Computed values

1. TiMoRe<sub>2</sub> (space group #160): r²SCAN formation energy ΔE<sub>cp</sub> relative to the most competing phases 27 meV/atom, DOS(E<sub>F</sub>) 0.43 per eV per atom
2. La<sub>2</sub>Si<sub>2</sub>O(001) surface (space group #59): r²SCAN valence band maximum below the vacuum level 2.26 eV
3. NbMo2Al (space group P4122): r²SCAN intermediate-to-maximum principal plasma frequency ratio 1, flat-surface solar absorptance 38 %, visible light transmittance of a film 10 nm thick 16 %, −ε′/ε″ (633 nm) 0.00, R(633 nm) 56 %, reflectance difference between polarizations at 633 nm 1 points
4. Ca<sub>2</sub>Mg<sub>2</sub>Cu<sub>6</sub>Zn<sub>9</sub> (space group #166), spin-orbit: if heavy: r²SCAN r2SCAN electron-phonon resistivity at 300 K in the lowest-resistivity direction, including any SOC correction 12.03 μΩ cm, resistivity along the most resistive direction divided by that along the least resistive (r²SCAN, any spin-orbit correction included) 1.06, phonon-limited resistivity at 77 K from the Ziman formula (r2SCAN, including any spin-orbit correction) 2.16 μΩ cm, Drude relaxation time at 300 K (r2SCAN, with any spin-orbit correction) 13.9 fs, ω<sub>p</sub> (r2SCAN + SOC correction, if any) 5.29 eV, electrical resistivity of a square nanowire 8 nm wide at 300 K (r2SCAN, with any SOC correction) 26.3 μΩ cm
5. CaNb<sub>4</sub>O<sub>8</sub> (space group #8): r²SCAN √⟨v_F²⟩ 2.38 10⁵ m/s, a-axis plasma frequency 1.84 eV, b-axis plasma frequency 1.13 eV, c-axis plasma frequency 1.88 eV
6. LiAg<sub>2</sub>Ge (space group #225), spin-orbit: if heavy: anisotropic Eliashberg theory in r²SCAN superconducting transition temperature from anisotropic Eliashberg theory in r2SCAN, including any correction for spin-orbit coupling 0.7 K
7. InS (space group #64): r²SCAN+rVV10 heat of formation -0.70 eV atom⁻¹; vs measured: InS (Pnnm): formation enthalpy -133.9 kJ/mol (298 K)
8. ScGe (space group #63): isotropic Eliashberg theory in r²SCAN T<sub>c</sub> (isotropic Migdal–Eliashberg) 0.0 K
9. K<sub>2</sub>NaAl<sub>3</sub>Sn<sub>15</sub> (space group #1), temperature: 900, bands: hse06, carriers: holes, doping: 19: perturbation theory (r²SCAN) ε<sub>∞</sub> used in AMSET 16.4
10. ScInS<sub>2</sub> (space group #166): r²SCAN bulk modulus 53 GPa
11. KCa<sub>4</sub>(AsO<sub>4</sub>)<sub>3</sub> (space group #15): r²SCAN mean atomic volume 14.5 Å3/atom
12. SnO (space group Pmn21): ensemble Monte Carlo (on r²SCAN's valleys corrected by HSE06) (remark: with couplings borrowed from higher states) v<sub>drift</sub> (electrons, F = 300 kV/cm) 1.38 10⁷ cm/s